## ScBiAs<sub>2</sub>O<sub>8</sub> [Pnc2]
r²SCAN results
mean nearest-neighbour (NN) distance of scandium for a coordination number of 8: 2.304 angstrom